Computed values

Formula; Case; Theory; Remark; Result
the aqueous cleavage of the Si-C bond of Si(OH)3-CH3 (a cluster model of a low-k organosilicate) by acid hydrolysis with H3O⁺; 1 further explicit water, etchant at 1 mol/L, dissociative path; PBE0-D3(BJ)/SMD//B3LYP-D4; "this method missed its lab check; with so few waters the separated reactants lie too high, so the etchant seems too reactive"; "Gibbs energy of the reactant complex relative to the separated reactants (25 °C) 13.8 kJ/mol; Gibbs energy of the first transition state relative to the separated reactants (Si-C breaks and H transfer, 25 °C) 152.6 kJ/mol; Gibbs energy of the first intermediate relative to the separated reactants (with the bond broken and nothing in its place, 25 °C) 129.9 kJ/mol; Gibbs energy of the second intermediate relative to the separated reactants (with the bond broken and nothing in its place, 25 °C) 135.9 kJ/mol; Gibbs energy of the product complex relative to the separated reactants (25 °C) -38.1 kJ/mol"
the aqueous cleavage of the Si-Si bond of SiH(SiH3)2-SiH3 (a cluster model of silicon) by HF; no further explicit waters, etchant at 1 mol/L, direct path with no adduct; ωB97M-V/C-PCM//B3LYP-D4; this method missed its lab check; "Gibbs energy of the reactant complex relative to the separated reactants (25 °C) 23.7 kJ/mol; Gibbs energy of the transition state relative to the separated reactants (Si-F forms, Si-Si breaks and H transfer, 25 °C) 191.3 kJ/mol; Gibbs energy of the product complex relative to the separated reactants (25 °C) -66.1 kJ/mol"
breaking of the Y-O bond in a cluster model of Y₂O₃, YF₂(H₂O)-OY(OH)₂(H₂O), by aqueous H₂O₂ along a pathway that preserves the latter's O-O bond; extra explicit waters: 3, etchant: 1 M, path: new group binds to the metal first; ωB97M-V/C-PCM//B3LYP-D4; "this method missed its lab check; includes the metal's uptake of water; the metal may hold too few waters; forms with a further bridge, which can be much lower, were left out"; "Gibbs energy of the reactant complex relative to the separated reactants (25 °C) -115.8 kJ/mol; Gibbs energy of the first transition state relative to the separated reactants (Y-O forms, 25 °C) -119.8 kJ/mol; Gibbs energy of the first intermediate relative to the separated reactants (with the bond whole and a new group other than water on the metal, 25 °C) -140.3 kJ/mol; Gibbs energy of the second intermediate relative to the separated reactants (with the bond whole and a new group other than water on the metal, 25 °C) -149.2 kJ/mol; Gibbs energy of the third intermediate relative to the separated reactants (with the bond whole and a new group other than water on the metal, 25 °C) -147.1 kJ/mol; Gibbs energy of the fourth transition state relative to the separated reactants (Y-O breaks, 25 °C) -90.8 kJ/mol"
Al-N bond breaking by HF(aq) plus H₃O⁺(aq) in AlN modeled as an Al(OH)F(H₂O)-NHAl(OH)₂(H₂O) cluster; with 3 extra waters treated explicitly, 1 mol L⁻¹ preassembled etchant, metal first coordinates the incoming group; r²SCAN-D4/SMD//B3LYP-D4; "this method missed its lab check; includes the metal's uptake of water; the metal may hold too few waters; forms with a further bridge, which can be much lower, were left out"; "Gibbs energy of the reactant complex relative to the separated reactants (25 °C) -63.6 kJ/mol; Gibbs energy of the first transition state relative to the separated reactants (Al-F forms, 25 °C) -54.8 kJ/mol; Gibbs energy of the intermediate relative to the separated reactants (with the bond whole and a new group other than water on the metal, 25 °C) -84.8 kJ/mol; Gibbs energy of the second transition state relative to the separated reactants (Al-N breaks, 25 °C) -31.4 kJ/mol; Gibbs energy of the product complex relative to the separated reactants (25 °C) -152.6 kJ/mol"
HO₂⁻ oxidation of the Si-Si bond in SiH₃-SiH₃, a cluster model of silicon, in water; microsolvated with 1 extra H2O, 1 mol·L⁻¹ etchant, oxidation in several steps; ωB97M-V/C-PCM//B3LYP-D4; "this method missed its lab check; with so few waters the separated reactants lie too high, so the etchant seems too reactive"; "Gibbs energy of the reactant complex relative to the separated reactants (25 °C) 18.3 kJ/mol; Gibbs energy of the intermediate relative to the separated reactants (with the bond whole, 25 °C) -5.9 kJ/mol; Gibbs energy of the second transition state relative to the separated reactants (Si-O forms, Si-Si breaks and O-O breaks, 25 °C) 20.6 kJ/mol; Gibbs energy of the product complex relative to the separated reactants (25 °C) -522.4 kJ/mol"
Hf–O bond cleavage in Hf(OH)₃-OHf(OH)₃ (a cluster model of HfO₂) by HF₂⁻ in aqueous solution; extra explicit waters: 6, etchant: 1 M, path: new group binds to the metal first; ωB97M-V/SMD//B3LYP-D4; "this method missed its lab check; includes the metal's uptake of water; the metal may hold too few waters; forms with a further bridge, which can be much lower, were left out"; "Gibbs energy of the reactant complex relative to the separated reactants (25 °C) -132.2 kJ/mol; Gibbs energy of the first transition state relative to the separated reactants (Hf-F forms, 25 °C) -100.2 kJ/mol; Gibbs energy of the first intermediate relative to the separated reactants (with the bond whole and a new group other than water on the metal, 25 °C) -155.2 kJ/mol; Gibbs energy of the second transition state relative to the separated reactants (Hf-F forms, 25 °C) -132.9 kJ/mol; Gibbs energy of the second intermediate relative to the separated reactants (with the bond whole and a new group other than water on the metal, 25 °C) -191.7 kJ/mol; Gibbs energy of the third transition state relative to the separated reactants (Hf-O breaks, 25 °C) -135.9 kJ/mol"
Si-N bond breaking by HF(aq) in SiCN modeled as a SiF₃-NHSi(CH₃)₃ cluster; 3 extra explicit H2O, [etchant] = 1 M, associative pathway; PBE0-D3(BJ)/SMD//B3LYP-D4; this method missed its lab check; "Gibbs energy of the reactant complex relative to the separated reactants (25 °C) 28.0 kJ/mol; Gibbs energy of the first transition state relative to the separated reactants (Si-F forms and 2 H transfers, 25 °C) 35.8 kJ/mol; Gibbs energy of the first intermediate relative to the separated reactants (adduct, 25 °C) 9.4 kJ/mol; Gibbs energy of the second intermediate relative to the separated reactants (adduct, 25 °C) -22.5 kJ/mol; Gibbs energy of the third transition state relative to the separated reactants (Si-O forms, 25 °C) -7.3 kJ/mol; Gibbs energy of the third intermediate relative to the separated reactants (adduct, 25 °C) -43.8 kJ/mol"
reaction of the F⁻ anion with SiF₃–NHBH₂ (model compound for SiBN) that cleaves the Si–N linkage in water; 3 extra explicit H2O, [etchant] = 1 M, associative pathway; ωB97M-V/SMD//B3LYP-D4; this method missed its lab check; "Gibbs energy of the reactant complex relative to the separated reactants (25 °C) 21.8 kJ/mol; Gibbs energy of the first intermediate relative to the separated reactants (adduct, 25 °C) -31.0 kJ/mol; Gibbs energy of the second transition state relative to the separated reactants (Si-O forms, 25 °C) -11.8 kJ/mol; Gibbs energy of the second intermediate relative to the separated reactants (adduct, 25 °C) -18.4 kJ/mol; Gibbs energy of the third transition state relative to the separated reactants (Si-N breaks and 3 H transfers, 25 °C) 45.3 kJ/mol; Gibbs energy of the product complex relative to the separated reactants (25 °C) -74.1 kJ/mol"